When diffusion of the interstitial C along the (011) twin boundary in MnP-type NiSi is calculated with r2SCAN (remark: not checked against measurements), the segregation energy from the same defect in bulk NiSi (negative if bound) is -0.66 eV.
When the reaction Ru(EtCp)2* → Ru(EtCp)* + (EtCp)* on Ru(0001) precovered with 3.8 CO per nm² (periodic surface cell of 1.59 square nanometres) is calculated with harmonic transition-state theory on optB88-vdW//rev-vdW-DF2 (remark: the same calculation in rev-vdW-DF2 missed its lab check on clean surfaces' barriers; the saddle is mainly another motion than the bond's breaking; may be too fast, as any rise to the separated fragments isn't counted), the log10 of the forward rate constant in s⁻¹ (200 °C) is -0.3, the log10 of the forward rate constant in s⁻¹ (300 °C) is 2.0 and the log10 of the forward rate constant in s⁻¹ (400 °C) is 3.5.
When CH3OH* dissociating to CH3* + OH* on Mo(110) carrying 2.3 preadsorbed (Cp) per square nanometre (periodic surface cell of 1.75 square nanometres) is calculated with RPBE//rev-vdW-DF2 (remark: any barrier to entering the layer is left out), the energy of the transition state relative to the gas-phase reactant is 1.07 eV.
When Pb on Si's site in α-quartz SiO2 in P3221 (charge -1, spin 1/2, about C1 symmetry, nucleus: O with 1 Si at 1.58 Å and 1 Pb at 2.10 Å, 2.1 Å from the atom with the most spin) is calculated with HSE06, the net p spin on the atom (in its PAW sphere) is 0.087 electrons.
We ran HSE06 on r2SCAN geometries on an O atom (bonded to 3 In and 1 Zn at 2.07 to 2.20 Å) in non-crystalline In-Zn oxide of metal composition In:Zn = 5:1 (defect-free, melt-quenched sample 3) (remark: such values missed their lab check; a learned potential made the glass) and found that its quadrupole coupling C_Q of ¹⁷O is 2.69 MHz.
When C on As's site next to Ga on As's site in zinc-blende GaAs in F-43m (charge 0, spin 1/2, about Cs symmetry, nucleus: As with 4 Ga at 2.46 to 2.48 Å, 3.79 Å from the atom with the most spin, mean of 2 alike) is calculated with HSE06 (remark: probably depends on the cell's size; the isotropic part lacks core polarization; in a test radical the isotropic part was over 25% off the all-electron value), the isotropic ⁷⁵As hyperfine coupling a is 20.8 MHz and the axial ⁷⁵As hyperfine coupling b (A∥ = a + 2b) is 11.0 MHz.
We ran HSE06 + a hydrogenic model with r2SCAN's band mass on an Y_Ge center in triclinic ordered GeSe0.25S0.75 in P-1 (chemically ordered alloy, 2i site, 3 S neighbors, mean bond length 2.44 Å) (remark: this method missed its lab check) and found that its transition level above valence band (+1/0) is 1.61 eV and its transition level below conduction band (+1/0) is 0.03 eV.
We ran PBE0-D3(BJ)//ωB97X-D3(BJ) on the gas-phase abstraction GeH4 + Br → GeH3 + HBr and found that its reaction enthalpy at 298 K is -12.9 kJ/mol.
We ran binary-encounter-Bethe (BEB) theory on G0W0 levels//ωB97X-D3(BJ) on gaseous nacnac (name: the neutral radical of the N,N'-dimethyl-2,4-pentanediiminato ligand) (remark: not checked against measurements) and found that its total electron-impact ionization cross section at 50 eV is 22.1 Å², its total electron-impact ionization cross section at 70 eV is 23.4 Å², its total electron-impact ionization cross section at 100 eV is 22.8 Å², its total electron-impact ionization cross section at 200 eV is 18.1 Å², its total electron-impact ionization cross section at 500 eV is 10.6 Å² and its total electron-impact ionization cross section at 1000 eV is 6.42 Å².
When the splitting of the germanium model compound Ge(GeH3)(OH)2-GeH3 at the Ge-Ge bond by the OH⁻ anion in water (extra explicit waters: 2, etchant: 1 M, mechanism: associative) is calculated with ωB97M-V/SMD//B3LYP-D4 (remark: this method missed its lab check; ωB97M-V's barriers for Ge and SiGe are far above those from measured etch rates), the Gibbs energy barrier at 25 °C (largest rise from the reactants or any minimum reached first) is 62.0 kJ/mol, the log10 of the Eyring rate per bond in s⁻¹ (25 °C, 1 mol/L of etchant) is 1.9 and the log10 of the second-order Eyring rate constant per bond in L mol⁻¹ s⁻¹ (25 °C, dilute limit) is 2.2.
We ran LC-ωPBE-D3(BJ)/SMD//B3LYP-D4 with no outer waters on the aqueous conversion of [Hg(SO4)2(H2O)4]²⁻ (octahedral, singlet, ligand bound by 2 sulfuryl O) to [Hg(SO4)2(H2O)2]²⁻ (seesaw, singlet, ligand bound by 2 sulfuryl O) (balanced by liquid water; ligand, in any protonation state: sulfate) (remark: not checked against measurements) and found that its standard Gibbs energy change at 25 °C is -18.0 kJ/mol.
We ran HSE06-D3(BJ)//r2SCAN+rVV10 on the etch step (*Ge)2(*GeH)Ge(OH) + H2O(g) → (*Ge)(*GeH)Ge(OH)2 + *GeH (H2O breaking the Ge-Ge back bond) on Ge(100)-(2×1), with one OH and one H on each dimer, and every OH on the same side of the row (at the Ge that starts bonded to O at 1.80, Ge at 2.44, Ge at 2.45 and Ge at 2.52 Å, whose 2.45 Å bond breaks, 1.28 nm² cell) (remark: not checked against measurements) and found that its adsorption energy before reaction (negative if bound) is -0.66 eV and its reaction energy (from the separated reactants to the product) is 0.36 eV.